First-principles data

crystal, symmetry, system, method, remark, result
LaIrF6, Fm-3m, -, HSE, -, ε_inf 2.20; refractive index n 1.48; birefringence δ 0.000; electronic zero-frequency reflectivity R(0) 0.038; electronic polarizability 11.0 Å³ per formula unit
Ag3InF7, Cm, -, r²SCAN, "has imaginary modes; may be too low, without LO-TO splitting", maximum phonon frequency 476 1/cm
Ag2HgSiTe3Se, Cm, -, r2SCAN+rVV10 and r2SCAN, -, C46 -1.1 GPa
NiSiTe, Pca21, free carriers (electrons), r2SCAN + SOC, "The undoped crystal's own electrons and holes change the coefficient by 10 μV/K or more up to 10²⁰ per cm³ at 300 K, up to 10²¹ at 600 K and up to 10²¹ at 900 K, and the second set's often at heavier doping and lower temperature too. Those values, of which some even have their sign reversed, hang on the overlap, and on giving electrons and holes the same relaxation time. r2SCAN can close a real gap. HSE06 gives these bands no gap", thermopower at 300 K for a doping level of 1e+18 cm⁻³ 40 uV/K; thermopower at 300 K for a doping level of 1e+19 cm⁻³ 40 uV/K; thermopower at 300 K for a doping level of 1e+20 cm⁻³ 35 uV/K; thermopower at 300 K for a doping level of 1e+21 cm⁻³ -26 uV/K